Calculated properties

GaP (space group F-43m) doped with 3.9×10²⁰ cm⁻³ C occupying 1.56% of the P sublattice, neutral dopants in a periodic supercell, undoped r2SCAN lattice parameters, without SOC
functional: r²SCAN
remark: not checked against measurements
band velocity relative to the undoped band's (corrected for the array's band folding, at the Fermi surface): 0.98
spectral weight kept by the unfolded band (at the Fermi surface): 99 %
share of the band on C (at the Fermi surface): 1.3 %
share of the band on the replaced atom before doping (at the Fermi surface): 1.1 %